We ran DFT-PBEsol on Cd substituting for In in Cs2KInCl6 (Fm-3m) (1 in 4) (remark: doubtful) and found that its net spin moment of the cell is 0.257 μB and its largest spin moment on one atom is 0.031 μB.
When AlCrF6 (R-3, #148) is calculated with DFT-PBEsol, the bulk modulus is 38 GPa.
When a neutral Ti-on-Al antisite in TiAlN (I-4m2) (30-atom cell, from the pure elements) is calculated with PET-OMat-S (machine-learned potential), the defect formation energy is -1.58 eV.
We ran r²SCAN+D3(BJ) on a free-standing 2D crystal of tin dioxide (P-3m1, #164) (1L) and found that its cleavage energy is 0.31 J/m2.
When Ba2CoN2 (C2/m, #12) is calculated with PBEsol+DMFT, the largest lasting moment of a d shell in the paramagnet is 0.906 μB, the largest instantaneous moment of a d shell is 1.637 μB and the mass enhancement of the quasiparticles is 2.683.
When a Cd2Hg2MgTe5(100) slab (Imm2, #44) (film thickness 9.2 Å) is calculated with r²SCAN+SOC (remark: doubtful: it includes the strain energy of another functional's geometry), the surface energy is 0.23 J/m2.
We ran DFT-r2SCAN on the (110) surface of CaLaInGa (F-43m) (5.3 Å film) and found that its density of states within about 0.2 eV of the Fermi level is 1.105 states/eV per atom.
When a (100)-oriented film of CdCoOS (thickness t ≈ 11 Å (ordered-cell indices), Ca substitution at the outermost Cd sites) is calculated with BEEF-vdW (remark: doubtful: the cells may differ in a second way, such as a distortion that only some of them made, so their differences needn't come from the stated change), the net moment is 0.58 μB/atom.
We ran PET-OMat-S+D3(BJ) (machine-learned potential) on Nd substituting for La in LaCoH6 (R-3m) (1 in 4) and found that its substitution energy is 0.33 eV.
We ran DFT-r2SCAN on the Va_V⁰ defect (site 2 of 5) in IrV11 (C2/m, #12) (cell size N_atoms = 24) and found that its mean outward shift of the defect site's first shell of neighbours is -0.035 Å and its largest shift of a host atom is 0.145 Å.
We ran HISS on a HfMgPdPt(110) slab (F-43m, #216) (film thickness 11.4 Å) (remark: doubtful) and found that its density of states within about 0.2 eV of the Fermi level is 0.454 states/eV per atom.
When Ge substituting for Si in In2Si2O7 (Fd-3m) (1 in 8) is calculated with DFT-r2SCAN, the lattice constant a is 9.471 Å, the mean distance from the doped site to its 6 nearest neighbours is 1.882 Å and the change in volume per atom is 1.249 %.
We ran DFT-HSE06 on Au2Mg4Ni (R-3m, #166) and found that its calculated band gap is 0.00 eV.
We ran DFT-PBEsol on Ge2ScSn (Cmcm, #63) (remark: doubtful: the cell and its end members may not have kept one structure) and found that its energy of mixing from ScGe3 and ScSn3 in the P63/mmc structure is 12.48 meV/atom.
When the Va_S⁰ defect (site 1 of 5) in Mo2S5Se5W3 (Cm, #8) (30-atom supercell, elemental reference states) is calculated with DFT (LDA) (remark: doubtful: it includes the strain energy of another functional's geometry), the defect formation energy is 3.53 eV.
When MoZn3 (Pm-3m, #221) is calculated with DFT-r2SCAN, the calculated band gap is 0.00 eV.